When the (0001) surface of ThGa3 [P63/mmc] is calculated with r2SCAN meta-GGA, the work function is 3.85 eV.

We ran r2SCAN meta-GGA on the (0001) face of hexagonal Ti₃AuGa₂C₂ [No. 194] and found that its work function is 4.26 eV.

We ran r2SCAN meta-GGA on the (112) face of orthorhombic Ta₂NiRhBe₂ [No. 63] (no spin) and found that its work function is 4.19 eV.

We ran r2SCAN meta-GGA on the (100) surface of Nd3Ni2In2Sn5 [Cmmm] (no spin) and found that its work function is 3.94 eV.